Simulation summary

- BaRuIrO₆ in #149: hybrid DFT (HSE06) calculated lowest direct bandgap 1.87 eV
- C18H20Cl6N2Si2 in P-1: hybrid DFT (HSE06) calculated lowest direct bandgap 4.14 eV, calculated E_g (with SOC) 4.12 eV